CaUO4 (space group R-3m)
functional: PET-OMat-S (machine-learned potential)
atomic volume: 13 Å^3/atom

Sn4SSe2Te (space group P4mm)
functional: r²SCAN
formation enthalpy: -0.3 eV atom⁻¹

Tm2O2Te (space group P-3m1)
functional: PBEsol+SOC
total magnetic moment per atom: 0.6 μB per atom

Ag2PtI3Br (space group Amm2), keeping the K2PtI3Br lattice
functional: GGA-PBEsol
lowest q = 0 optical phonon frequency ν_opt (minus sign if imaginary): -44.44 cm⁻¹

Ba3Nb2SnO9 (space group P-3m1), +1% biaxial strain in the (10-10) plane
functional: r²SCAN
calculated band gap: 0.0 eV

Ru6Al5Ga3 (space group Pm), keeping the Co6Al5Ga3 lattice
functional: HSE
electronic DOS in a window of about ±0.4 eV centered on the Fermi energy: 0.279 states/eV per atom

Fe3Sn2 (space group R-3m)
functional: GGA-PBEsol
lattice parameter a: 5.248 Å
lattice constant c: 19.44 Å
theoretical density: 8.703 g/cm³
mean nearest-neighbor separation: 2.570 Å
shortest bond length from Fe to its first coordination sphere: 2.515 Å
distance from iron to the furthest atom in its first coordination sphere: 2.733 Å
experiment: a = 5.344, c = 19.845 Å (rhombohedral)

Fe3CoPdNi (space group P3m1)
functional: DFT-LDA
total magnetic moment per atom: 1.7 μB per atom

C10F4N4S4 (space group P21/c)
functional: HSE03
calculated direct gap E_g,dir: 1.952 eV

Li2SiTe3 (space group P31m)
functional: MGGAC
hole conductivity effective mass (directional harmonic mean): 0.931 m_e

Sc5Pt4In (space group P4/mmm)
functional: MS-B86bl
formation enthalpy: -1.1 eV atom⁻¹

ε1-Cu3Ge (space group Pmmn), uniaxial strain ε = +2% along [100]
functional: optB88-vdW
electronic DOS in a window of about ±0.2 eV centered on the Fermi energy: 0.261 states/eV per atom

B5P2As2Sb (space group R3m)
functional: GFN1-xTB (tight binding)
lowest q = 0 optical phonon frequency ν_opt (minus sign if imaginary): 73.02 cm⁻¹

In3Ga2AlP6 (space group Pm), applied [010]–[100] shear of +4.5%
functional: r²SCAN
hole conductivity effective mass (directional harmonic mean): 0.253 m_e
E_strain: 8.155 meV/atom
tangential stress: 2.536 GPa

CSi5 (space group R32), +1% biaxial strain parallel to (0001)
functional: HSE
strain along the (0001) plane normal: -0.191 %

Sr2CoAl (space group R3m)
functional: PBEsol+DMFT
largest persistent d-electron local moment in the paramagnet: 0.216 μB
largest unscreened (instantaneous) d-shell local moment: 1.353 μB
quasiparticle mass enhancement: 1.220